Computed values

AMSET (r2SCAN's bands fitted to HSE06's, with spin-orbit coupling) run on YHTe (P-6m2, hexagonal), temperature: 300, bands: hse06, carriers: electrons, doping: 19 finished: AMSET electron mobility along the second-best axis at 300 K = 123 cm²/(V s), ratio of POP to total scattering rate for electrons in the pristine crystal at T = 300 K = 92 %, electron POP scattering rate at 300 K (undoped crystal) = 27.5 per ps, electrical conductivity at an electron concentration of 10¹⁹ cm⁻³ and 300 K (AMSET) = 184 S/cm, Seebeck coefficient calculated with AMSET at 300 K and an electron concentration of 10¹⁹ cm⁻³ = -313 uV/K
DFT-r2SCAN run on K2InSb2 (Pnma, orthorhombic), temperature: 300, carriers: electrons, doping: 19 finished: AMSET electron mobility along the second-best axis at 300 K = 7 cm²/(V s), ratio of POP to total scattering rate for electrons in the pristine crystal at T = 300 K = 97 %, electron POP scattering rate at 300 K (undoped crystal) = 155.5 per ps, AMSET carrier mobility at an n-type doping level of 10¹⁹ cm⁻³ and T = 300 K = 19 cm²/(V s), electrical conductivity at an electron concentration of 10¹⁹ cm⁻³ and 300 K (AMSET) = 31 S/cm, electron DP constant = 1.2 eV
DFT-r2SCAN run on ZnGa2GeO6 (R3, rhombohedral), temperature: 300, carriers: electrons, doping: 19 finished: AMSET electron mobility along the second-best axis at 300 K = 284 cm²/(V s), ratio of POP to total scattering rate for electrons in the pristine crystal at T = 300 K = 90 %, electron POP scattering rate at 300 K (undoped crystal) = 21.7 per ps, AMSET carrier mobility at an n-type doping level of 10¹⁹ cm⁻³ and T = 300 K = 192 cm²/(V s), electrical conductivity at an electron concentration of 10¹⁹ cm⁻³ and 300 K (AMSET) = 307 S/cm, peak n-type ZT at 300 K with an assumed lattice thermal conductivity = 0.11
DFT-r2SCAN run on KScO2 (P63/mmc, hexagonal), temperature: 300, carriers: electrons, doping: 19 finished: AMSET electron mobility along the second-best axis at 300 K = 34 cm²/(V s), ratio of POP to total scattering rate for electrons in the pristine crystal at T = 300 K = 98 %, electron POP scattering rate at 300 K (undoped crystal) = 58.4 per ps, AMSET carrier mobility at an n-type doping level of 10¹⁹ cm⁻³ and T = 300 K = 36 cm²/(V s), electrical conductivity at an electron concentration of 10¹⁹ cm⁻³ and 300 K (AMSET) = 58 S/cm, electron DP constant = 1.8 eV
DFT-r2SCAN run on calcite-type InBO3, temperature: 300, carriers: electrons, doping: 19 finished: AMSET electron mobility along the second-best axis at 300 K = 50 cm²/(V s), ratio of POP to total scattering rate for electrons in the pristine crystal at T = 300 K = 96 %, AMSET carrier mobility at an n-type doping level of 10¹⁹ cm⁻³ and T = 300 K = 52 cm²/(V s), electrical conductivity at an electron concentration of 10¹⁹ cm⁻³ and 300 K (AMSET) = 83 S/cm, peak n-type ZT at 300 K with an assumed lattice thermal conductivity = 0.09, electron DP constant = 9.5 eV